Computed values

Q: What does r2SCAN+U give for Cu3GeO4 in I-42m, tetragonal?
A: The interband ε_2 at 0.5 eV is 11, the interband ε_2 at 0.75 eV is 12, the interband ε_2 at 1 eV is 5.6, the interband ε_2 at 1.25 eV is 3.3, the interband ε_2 at 1.5 eV is 2.1 and the interband ε_2 at 2 eV is 1.1.

Q: What does r2SCAN give for Sr3Pd20Ge6 in Fm-3m, cubic?
A: The interband ε_2 at 3 eV is 10 and the interband ε_2 at 5 eV is 5.0.

Task: estimate the r2SCAN result for CaPd8Pt4 in I4/mmm.
Answer: interband ε_2 at 0.5 eV 135, interband ε_2 at 0.75 eV 80, interband ε_2 at 1 eV 54, interband ε_2 at 1.25 eV 36, interband ε_2 at 1.5 eV 27 and interband ε_2 at 2 eV 18

Q: What does r2SCAN give for YbAg2 in I4/mmm, tetragonal?
A: The interband ε_2 at 0.5 eV is 65, the interband ε_2 at 0.75 eV is 35, the interband ε_2 at 1 eV is 24, the interband ε_2 at 1.25 eV is 23, the interband ε_2 at 1.5 eV is 27 and the interband ε_2 at 2 eV is 9.0.

Task: estimate the r2SCAN+rVV10 result for ordered La3AsTe1.5S0.5 in C2/m, monoclinic.
Answer: interband ε_2 at 0.5 eV 37, interband ε_2 at 0.75 eV 19, interband ε_2 at 1 eV 12, interband ε_2 at 1.25 eV 4.6, interband ε_2 at 1.5 eV 2.4 and interband ε_2 at 2 eV 2.0

Q: What does r2SCAN give for Fe2CoB2 in Immm?
A: The interband ε_2 at 3 eV is 14 and the interband ε_2 at 5 eV is 9.5.

Task: estimate the r2SCAN result for YSc2N in R-3m.
Answer: interband ε_2 at 3 eV 8.6 and interband ε_2 at 5 eV 6.3

Q: What does r2SCAN give for CaSc2S3 in P-3m1, trigonal?
A: The interband ε_2 at 0.5 eV is 11, the interband ε_2 at 0.75 eV is 2.6, the interband ε_2 at 1 eV is 6.0, the interband ε_2 at 1.25 eV is 38, the interband ε_2 at 1.5 eV is 12 and the interband ε_2 at 2 eV is 2.8.

Q: What does r2SCAN give for Y2AlGe2 in P4/mbm?
A: The interband ε_2 at 0.5 eV is 43, the interband ε_2 at 0.75 eV is 25, the interband ε_2 at 1 eV is 18, the interband ε_2 at 1.25 eV is 19, the interband ε_2 at 1.5 eV is 20 and the interband ε_2 at 2 eV is 26.

Task: estimate the r2SCAN+U result for Pu2ClF6 in Immm, orthorhombic.
Answer: interband ε_2 at 0.5 eV 0.01, interband ε_2 at 0.75 eV 0.01, interband ε_2 at 1 eV 0.07, interband ε_2 at 1.25 eV 0.06, interband ε_2 at 1.5 eV 0.05 and interband ε_2 at 2 eV 0.33

Task: estimate the r2SCAN result for DyPtSi in Pnma, orthorhombic.
Answer: interband ε_2 at 0.5 eV 39, interband ε_2 at 0.75 eV 25, interband ε_2 at 1 eV 18, interband ε_2 at 1.25 eV 17, interband ε_2 at 1.5 eV 20 and interband ε_2 at 2 eV 14

Task: estimate the r2SCAN result for YNi2 in P6/mmm, hexagonal.
Answer: interband ε_2 at 0.5 eV 46, interband ε_2 at 0.75 eV 35, interband ε_2 at 1 eV 34, interband ε_2 at 1.25 eV 26, interband ε_2 at 1.5 eV 27 and interband ε_2 at 2 eV 28

Q: What does r2SCAN give for NdAgAs2 in Pnma, orthorhombic?
A: The interband ε_2 at 3 eV is 14 and the interband ε_2 at 5 eV is 8.8.

Task: estimate the r2SCAN result for Nb6AuIn in Pm-3, cubic.
Answer: interband ε_2 at 0.5 eV 96, interband ε_2 at 0.75 eV 65, interband ε_2 at 1 eV 56, interband ε_2 at 1.25 eV 46, interband ε_2 at 1.5 eV 38 and interband ε_2 at 2 eV 32

Q: What does r2SCAN give for YScCu2 in Amm2, orthorhombic?
A: The interband ε_2 at 0.5 eV is 96, the interband ε_2 at 0.75 eV is 48, the interband ε_2 at 1 eV is 34, the interband ε_2 at 1.25 eV is 32, the interband ε_2 at 1.5 eV is 22 and the interband ε_2 at 2 eV is 10.

Q: What does r2SCAN give for PdPtZn in Cm, monoclinic?
A: The interband ε_2 at 3 eV is 9.9 and the interband ε_2 at 5 eV is 5.9.

Task: estimate the r2SCAN result for Mg4Au5Al in P4/mmm, tetragonal.
Answer: interband ε_2 at 0.5 eV 58, interband ε_2 at 0.75 eV 25, interband ε_2 at 1 eV 24, interband ε_2 at 1.25 eV 31, interband ε_2 at 1.5 eV 39 and interband ε_2 at 2 eV 14

Q: What does r2SCAN give for Na2TlIn6 in R-3m, rhombohedral?
A: The interband ε_2 at 3 eV is 8.0 and the interband ε_2 at 5 eV is 1.7.

Q: What does r2SCAN give for BaPdPtAl in R3m?
A: The interband ε_2 at 3 eV is 9.1 and the interband ε_2 at 5 eV is 3.7.

Q: What does r2SCAN give for DyHg2 in P6/mmm?
A: The interband ε_2 at 0.5 eV is 18, the interband ε_2 at 0.75 eV is 18, the interband ε_2 at 1 eV is 21, the interband ε_2 at 1.25 eV is 25, the interband ε_2 at 1.5 eV is 20 and the interband ε_2 at 2 eV is 18.

Q: What does r2SCAN give for VNiCuZn in P4mm?
A: The interband ε_2 at 0.5 eV is 72, the interband ε_2 at 0.75 eV is 52, the interband ε_2 at 1 eV is 44, the interband ε_2 at 1.25 eV is 35, the interband ε_2 at 1.5 eV is 27 and the interband ε_2 at 2 eV is 20.

Q: What does r2SCAN+rVV10 give for ZrTeS in P63mc, hexagonal?
A: The interband ε_2 at 0.5 eV is 1.8, the interband ε_2 at 0.75 eV is 9.3, the interband ε_2 at 1 eV is 8.3, the interband ε_2 at 1.25 eV is 9.1, the interband ε_2 at 1.5 eV is 23 and the interband ε_2 at 2 eV is 8.6.

Task: estimate the r2SCAN+rVV10 result for Ta2PdSe2S4 in C2/m.
Answer: interband ε_2 at 3 eV 13 and interband ε_2 at 5 eV 9.6

Q: What does r2SCAN give for Ag9In2Bi in P4/mmm?
A: The interband ε_2 at 0.5 eV is 109, the interband ε_2 at 0.75 eV is 54, the interband ε_2 at 1 eV is 37, the interband ε_2 at 1.25 eV is 28, the interband ε_2 at 1.5 eV is 19 and the interband ε_2 at 2 eV is 9.7.